Calculations on the Zn-O cleavage step in wet etching of In, Ga, Zn or Sn oxide (e.g. IGZO or ITO) with aqueous H3PO4 (cluster model Zn(OH)(H2O)2-OSn(OH)3) (3 additional explicit H₂O, etchant at 1 mol L⁻¹, path starting with binding of the new group at the metal center) with LC-ωPBE-D3(BJ)/SMD//B3LYP-D4 (remark: this method missed its lab check; the change with temperature is unreliable; the metal has fewer neighbors than in many solids, so may react far more easily than its film; the metal may hold too few waters; ωB97M-V's barriers on metals are below measured ones; forms with a further bridge, which can be much lower, were left out) yield a base-10 logarithm of the per-bond Eyring rate in s⁻¹ at 80 °C and an etchant concentration of 1 mol L⁻¹ of 11.1 and a base-10 logarithm of the per-bond Eyring rate in s⁻¹ at 160 °C and an etchant concentration of 1 mol L⁻¹ of 11.5.